Relaxed structures from a DFT study of CH3CH2OH adsorbed on Mo(110) precovered with 8.0 Cl per nm²

They can include metastable forms and reference structures, such as a clean host or a free molecule. Learned potentials proposed many of the starting structures, and made any amorphous part.

A slab (C2Cl9H6Mo64O), relaxed in rev-vdW-DF2 with the first 32 atoms held:
82
Lattice="10.9074 0 0 -3.6358 10.2836 0 0 0 25" pbc="T T F"
Mo 0 0 6
Mo 2.727 0 6
Mo 5.454 0 6
Mo 8.181 0 6
Mo -0.909 2.571 6
Mo 1.818 2.571 6
Mo 4.545 2.571 6
Mo 7.272 2.571 6
Mo -1.818 5.142 6
Mo 0.909 5.142 6
Mo 3.636 5.142 6
Mo 6.363 5.142 6
Mo -2.727 7.713 6
Mo 0 7.713 6
Mo 2.727 7.713 6
Mo 5.454 7.713 6
Mo 0.909 1.285 8.226
Mo 3.636 1.285 8.226
Mo 6.363 1.285 8.226
Mo 9.089 1.285 8.226
Mo 0 3.856 8.226
Mo 2.727 3.856 8.226
Mo 5.454 3.856 8.226
Mo 8.181 3.856 8.226
Mo -0.909 6.427 8.226
Mo 1.818 6.427 8.226
Mo 4.545 6.427 8.226
Mo 7.272 6.427 8.226
Mo -1.818 8.998 8.226
Mo 0.909 8.998 8.226
Mo 3.636 8.998 8.226
Mo 6.363 8.998 8.226
Mo 2.706 0.017 10.427
Mo -0.887 2.556 10.429
Mo 4.526 2.584 10.43
Mo 7.272 2.571 10.449
Mo 0.926 5.128 10.431
Mo -0.001 7.713 10.449
Mo -0.001 0 10.508
Mo 5.452 0.001 10.453
Mo 1.818 2.572 10.536
Mo -1.816 5.141 10.455
Mo 3.635 5.142 10.505
Mo 6.349 5.157 10.466
Mo 2.745 7.705 10.466
Mo 5.458 7.719 10.457
Mo 8.16 7.721 10.467
Mo 4.559 10.266 10.467
Mo 6.308 1.315 12.534
Mo 8.248 3.82 12.532
Mo -0.862 6.385 12.535
Mo 0.85 9.05 12.529
Mo 3.682 8.949 12.649
Mo 0.881 1.24 12.673
Mo 3.7 1.252 12.675
Mo 9.09 1.285 12.66
Mo -0.057 3.901 12.681
Mo 2.754 3.897 12.663
Mo 5.465 3.852 12.663
Mo 1.808 6.436 12.664
Mo 4.564 6.456 12.729
Mo 7.207 6.455 12.652
Mo -1.821 8.999 12.657
Mo 6.334 8.961 12.732
Cl 2.244 0.316 14.597
Cl 7.465 0.585 14.557
Cl -0.441 2.203 14.598
Cl 4.08 2.954 14.584
Cl 7.108 4.525 14.551
Cl 1.421 4.83 14.584
Cl -1.942 7.244 14.551
Cl 1.883 8.211 14.552
O 6.232 8.781 14.92
H 5.635 8.001 15.13
Cl 4.497 6.381 15.153
H -3.464 10.081 15.944
C 6.551 9.483 16.156
H 5.718 10.168 16.384
H 7.627 7.832 17.065
C 6.787 8.504 17.287
H 5.893 7.896 17.485
H 7.024 9.066 18.202

A slab (C2Cl9H6Mo64O), relaxed in rev-vdW-DF2 with the first 32 atoms held:
82
Lattice="10.9074 0 0 -3.6358 10.2836 0 0 0 25" pbc="T T F"
Mo 0 0 6
Mo 2.727 0 6
Mo 5.454 0 6
Mo 8.181 0 6
Mo -0.909 2.571 6
Mo 1.818 2.571 6
Mo 4.545 2.571 6
Mo 7.272 2.571 6
Mo -1.818 5.142 6
Mo 0.909 5.142 6
Mo 3.636 5.142 6
Mo 6.363 5.142 6
Mo -2.727 7.713 6
Mo 0 7.713 6
Mo 2.727 7.713 6
Mo 5.454 7.713 6
Mo 0.909 1.285 8.226
Mo 3.636 1.285 8.226
Mo 6.363 1.285 8.226
Mo 9.089 1.285 8.226
Mo 0 3.856 8.226
Mo 2.727 3.856 8.226
Mo 5.454 3.856 8.226
Mo 8.181 3.856 8.226
Mo -0.909 6.427 8.226
Mo 1.818 6.427 8.226
Mo 4.545 6.427 8.226
Mo 7.272 6.427 8.226
Mo -1.818 8.998 8.226
Mo 0.909 8.998 8.226
Mo 3.636 8.998 8.226
Mo 6.363 8.998 8.226
Mo 1.818 2.571 10.446
Mo 6.348 5.15 10.444
Mo 2.739 7.702 10.442
Mo 8.168 7.724 10.443
Mo 4.559 10.277 10.442
Mo 2.73 0.003 10.458
Mo 5.429 0.017 10.481
Mo -0.906 2.575 10.457
Mo 4.543 2.567 10.458
Mo 7.272 2.571 10.461
Mo -1.794 5.125 10.48
Mo 0.906 5.138 10.457
Mo 3.649 5.161 10.458
Mo 0.001 7.713 10.461
Mo 5.454 7.713 10.546
Mo 7.258 10.265 10.458
Mo 6.395 1.248 12.539
Mo 0.937 1.322 12.529
Mo 2.703 3.818 12.528
Mo 8.148 3.895 12.537
Mo -0.957 6.447 12.537
Mo 0.955 8.981 12.538
Mo 9.124 1.308 12.666
Mo 5.422 3.836 12.667
Mo 1.809 6.388 12.666
Mo 4.508 6.377 12.656
Mo 7.336 6.383 12.686
Mo -1.809 9.035 12.667
Mo 3.571 9.043 12.683
Mo 6.397 9.051 12.656
Mo 3.579 1.326 12.925
Mo 0.059 3.815 12.927
Cl 5.365 2.106 14.609
Cl 1.813 2.574 14.605
Cl 9.182 3.027 14.597
Cl 5.831 5.46 14.591
Cl 0.21 5.759 14.589
Cl 3.198 7.325 14.588
Cl 7.703 8.111 14.592
Cl -0.196 9.665 14.61
Cl 5.067 9.97 14.59
H 8.529 5.546 16.248
C 8.5 5.56 17.347
O -0.313 4.275 17.502
H -0.381 6.293 17.575
H 7.869 4.722 17.684
H 8.015 6.495 17.668
H -0.839 3.505 17.775
C -1.005 5.457 17.925
H -1.036 5.51 19.029

A slab (C2Cl9H6Mo64O), relaxed in rev-vdW-DF2 with the first 32 atoms held:
82
Lattice="10.9074 0 0 -3.6358 10.2836 0 0 0 25" pbc="T T F"
Mo 0 0 6
Mo 2.727 0 6
Mo 5.454 0 6
Mo 8.181 0 6
Mo -0.909 2.571 6
Mo 1.818 2.571 6
Mo 4.545 2.571 6
Mo 7.272 2.571 6
Mo -1.818 5.142 6
Mo 0.909 5.142 6
Mo 3.636 5.142 6
Mo 6.363 5.142 6
Mo -2.727 7.713 6
Mo 0 7.713 6
Mo 2.727 7.713 6
Mo 5.454 7.713 6
Mo 0.909 1.285 8.226
Mo 3.636 1.285 8.226
Mo 6.363 1.285 8.226
Mo 9.089 1.285 8.226
Mo 0 3.856 8.226
Mo 2.727 3.856 8.226
Mo 5.454 3.856 8.226
Mo 8.181 3.856 8.226
Mo -0.909 6.427 8.226
Mo 1.818 6.427 8.226
Mo 4.545 6.427 8.226
Mo 7.272 6.427 8.226
Mo -1.818 8.998 8.226
Mo 0.909 8.998 8.226
Mo 3.636 8.998 8.226
Mo 6.363 8.998 8.226
Mo 5.445 0.012 10.418
Mo 1.815 2.571 10.434
Mo 7.274 2.57 10.427
Mo 3.654 5.127 10.426
Mo -2.72 7.716 10.432
Mo 8.175 0.022 10.471
Mo -0.907 2.572 10.529
Mo 4.545 2.568 10.464
Mo 0.91 5.131 10.49
Mo 6.351 5.16 10.478
Mo 9.081 5.152 10.48
Mo -0.011 7.726 10.463
Mo 2.734 7.711 10.469
Mo 5.455 7.698 10.464
Mo -3.632 10.276 10.47
Mo -0.905 10.274 10.471
Mo 5.494 3.844 12.541
Mo 6.448 8.972 12.545
Mo 3.593 1.284 12.553
Mo 0.06 3.839 12.649
Mo 1.883 6.398 12.55
Mo -0.991 6.479 12.606
Mo 3.59 9.006 12.573
Mo 0.97 1.243 12.673
Mo 6.366 1.23 12.681
Mo 9.019 1.29 12.651
Mo 2.724 3.889 12.687
Mo 8.102 3.884 12.654
Mo 7.23 6.484 12.719
Mo -1.794 8.971 12.726
Mo 0.918 9.006 12.678
Mo 4.49 6.444 12.771
Cl 10.292 0.271 14.516
Cl -1.248 4.785 14.5
Cl 4.767 0.553 14.589
Cl 7.687 2.215 14.606
Cl 1.382 2.904 14.611
Cl 4.351 4.562 14.593
Cl 0.834 7.302 14.571
Cl 4.142 8.038 14.735
O -1.883 8.775 14.898
Cl 7.074 6.524 15.132
H -2.484 8.008 15.138
H 2.096 0.286 15.848
C -1.474 9.501 16.094
H -0.42 9.248 16.286
H 7.504 9.384 17.089
C -2.348 9.138 17.275
H -2.274 8.066 17.511
H -2.011 9.703 18.155

A slab (C2Cl9H6Mo64O), relaxed in rev-vdW-DF2 with the first 32 atoms held:
82
Lattice="10.9074 0 0 -3.6358 10.2836 0 0 0 25" pbc="T T F"
Mo 0 0 6
Mo 2.727 0 6
Mo 5.454 0 6
Mo 8.181 0 6
Mo -0.909 2.571 6
Mo 1.818 2.571 6
Mo 4.545 2.571 6
Mo 7.272 2.571 6
Mo -1.818 5.142 6
Mo 0.909 5.142 6
Mo 3.636 5.142 6
Mo 6.363 5.142 6
Mo -2.727 7.713 6
Mo 0 7.713 6
Mo 2.727 7.713 6
Mo 5.454 7.713 6
Mo 0.909 1.285 8.226
Mo 3.636 1.285 8.226
Mo 6.363 1.285 8.226
Mo 9.089 1.285 8.226
Mo 0 3.856 8.226
Mo 2.727 3.856 8.226
Mo 5.454 3.856 8.226
Mo 8.181 3.856 8.226
Mo -0.909 6.427 8.226
Mo 1.818 6.427 8.226
Mo 4.545 6.427 8.226
Mo 7.272 6.427 8.226
Mo -1.818 8.998 8.226
Mo 0.909 8.998 8.226
Mo 3.636 8.998 8.226
Mo 6.363 8.998 8.226
Mo 2.711 0.006 10.439
Mo 1.806 2.574 10.442
Mo 4.538 2.572 10.439
Mo 6.343 5.15 10.404
Mo 2.743 7.698 10.415
Mo 7.26 10.266 10.422
Mo 5.448 0.012 10.492
Mo 8.188 0.001 10.477
Mo -0.895 2.568 10.47
Mo 7.264 2.565 10.483
Mo -1.783 5.132 10.505
Mo 0.92 5.139 10.472
Mo 3.657 5.157 10.462
Mo -0.012 7.707 10.485
Mo 5.444 7.709 10.511
Mo 8.171 7.72 10.466
Mo 2.686 3.788 12.513
Mo 8.142 3.893 12.549
Mo 0.91 1.299 12.58
Mo 6.34 1.316 12.626
Mo 9.166 1.265 12.644
Mo 5.468 3.879 12.648
Mo -0.896 6.429 12.617
Mo 1.825 6.426 12.629
Mo 7.242 6.35 12.642
Mo 0.952 8.956 12.553
Mo 3.603 1.246 12.675
Mo 4.529 6.429 12.691
Mo 3.563 8.965 12.667
Mo -1.861 9.082 12.655
Mo 6.39 9.052 12.666
Mo 0.017 3.803 12.91
Cl 7.579 0.37 14.543
Cl -2.256 7.305 14.494
Cl 5.05 2.296 14.565
Cl 1.557 2.658 14.623
Cl 5.855 5.496 14.624
Cl 0.442 5.693 14.607
Cl -0.184 9.752 14.597
Cl 9.171 3.174 14.66
Cl 3.35 7.419 14.708
O 6.272 8.883 14.9
H 5.432 8.473 15.203
H -3.04 9.911 15.643
H 9.928 0.399 15.964
C 6.831 9.721 15.953
H 7.297 8.057 17.259
C 6.749 9.009 17.285
H 5.702 8.807 17.563
H 7.186 9.643 18.07

A slab (C2Cl9H6Mo64O), relaxed in rev-vdW-DF2 with the first 32 atoms held:
82
Lattice="10.9074 0 0 -3.6358 10.2836 0 0 0 25" pbc="T T F"
Mo 0 0 6
Mo 2.727 0 6
Mo 5.454 0 6
Mo 8.181 0 6
Mo -0.909 2.571 6
Mo 1.818 2.571 6
Mo 4.545 2.571 6
Mo 7.272 2.571 6
Mo -1.818 5.142 6
Mo 0.909 5.142 6
Mo 3.636 5.142 6
Mo 6.363 5.142 6
Mo -2.727 7.713 6
Mo 0 7.713 6
Mo 2.727 7.713 6
Mo 5.454 7.713 6
Mo 0.909 1.285 8.226
Mo 3.636 1.285 8.226
Mo 6.363 1.285 8.226
Mo 9.089 1.285 8.226
Mo 0 3.856 8.226
Mo 2.727 3.856 8.226
Mo 5.454 3.856 8.226
Mo 8.181 3.856 8.226
Mo -0.909 6.427 8.226
Mo 1.818 6.427 8.226
Mo 4.545 6.427 8.226
Mo 7.272 6.427 8.226
Mo -1.818 8.998 8.226
Mo 0.909 8.998 8.226
Mo 3.636 8.998 8.226
Mo 6.363 8.998 8.226
Mo 1.818 2.571 10.445
Mo 6.348 5.149 10.444
Mo 2.738 7.702 10.444
Mo 8.17 7.723 10.443
Mo 4.56 10.277 10.441
Mo 2.73 0.003 10.457
Mo 5.429 0.017 10.481
Mo -0.907 2.575 10.458
Mo 4.543 2.567 10.458
Mo 7.272 2.572 10.461
Mo -1.794 5.125 10.48
Mo 0.905 5.138 10.458
Mo 3.649 5.16 10.46
Mo 0 7.713 10.463
Mo 5.453 7.712 10.547
Mo 7.258 10.263 10.456
Mo 6.398 1.247 12.537
Mo 0.936 1.319 12.525
Mo 2.701 3.819 12.53
Mo 8.149 3.894 12.537
Mo -0.955 6.445 12.54
Mo 0.953 8.982 12.538
Mo 9.121 1.307 12.664
Mo 5.417 3.835 12.668
Mo 1.809 6.387 12.666
Mo 4.509 6.376 12.658
Mo 7.336 6.381 12.684
Mo -1.807 9.039 12.667
Mo 3.575 9.047 12.683
Mo 6.399 9.049 12.655
Mo 3.581 1.327 12.925
Mo 0.058 3.816 12.927
Cl 5.365 2.104 14.593
Cl 1.778 2.564 14.596
Cl 9.176 3.038 14.609
Cl 5.842 5.461 14.592
Cl 0.197 5.76 14.612
Cl 3.197 7.338 14.584
Cl 7.71 8.104 14.589
Cl -0.198 9.675 14.606
Cl 5.075 9.97 14.591
H 3.224 4.664 16.138
C 3.334 4.714 17.231
H 5.208 3.63 17.27
O 3.704 2.286 17.401
H 3.771 5.692 17.486
C 4.213 3.584 17.738
H 2.328 4.668 17.681
H 2.82 2.198 17.796
H 4.36 3.667 18.832

A slab (Cl9Mo64), relaxed in rev-vdW-DF2 with the first 32 atoms held:
73
Lattice="10.9074 0 0 -3.6358 10.2836 0 0 0 25" pbc="T T F"
Mo 0 0 6
Mo 2.727 0 6
Mo 5.454 0 6
Mo 8.181 0 6
Mo -0.909 2.571 6
Mo 1.818 2.571 6
Mo 4.545 2.571 6
Mo 7.272 2.571 6
Mo -1.818 5.142 6
Mo 0.909 5.142 6
Mo 3.636 5.142 6
Mo 6.363 5.142 6
Mo -2.727 7.713 6
Mo 0 7.713 6
Mo 2.727 7.713 6
Mo 5.454 7.713 6
Mo 0.909 1.285 8.226
Mo 3.636 1.285 8.226
Mo 6.363 1.285 8.226
Mo 9.089 1.285 8.226
Mo 0 3.856 8.226
Mo 2.727 3.856 8.226
Mo 5.454 3.856 8.226
Mo 8.181 3.856 8.226
Mo -0.909 6.427 8.226
Mo 1.818 6.427 8.226
Mo 4.545 6.427 8.226
Mo 7.272 6.427 8.226
Mo -1.818 8.998 8.226
Mo 0.909 8.998 8.226
Mo 3.636 8.998 8.226
Mo 6.363 8.998 8.226
Mo 2.713 0.007 10.442
Mo -0.898 2.56 10.442
Mo 4.533 2.582 10.443
Mo 0.923 5.135 10.443
Mo 5.453 7.712 10.446
Mo 0.014 0.019 10.458
Mo 1.818 2.571 10.546
Mo 7.272 2.571 10.462
Mo 3.622 5.123 10.459
Mo 6.367 5.145 10.457
Mo 9.066 5.158 10.48
Mo 0 7.713 10.462
Mo 2.729 7.718 10.457
Mo 8.179 7.708 10.457
Mo 1.841 10.267 10.481
Mo 4.541 10.28 10.457
Mo 6.317 1.302 12.538
Mo 8.226 3.838 12.538
Mo -0.878 6.389 12.538
Mo 4.57 6.463 12.527
Mo 0.876 9.035 12.538
Mo 6.337 8.961 12.526
Mo 0.872 1.234 12.657
Mo 3.698 1.239 12.684
Mo 9.08 1.247 12.667
Mo -0.065 3.9 12.684
Mo 2.763 3.907 12.657
Mo 5.462 3.894 12.666
Mo 1.85 6.447 12.666
Mo -1.851 8.976 12.667
Mo 7.214 6.465 12.924
Mo 3.691 8.956 12.924
Cl 2.201 0.315 14.588
Cl 7.469 0.615 14.605
Cl -0.437 2.181 14.588
Cl 4.072 2.96 14.587
Cl 7.073 4.526 14.606
Cl 1.433 4.826 14.587
Cl -1.91 7.247 14.605
Cl 5.456 7.715 14.605
Cl 1.91 8.177 14.606
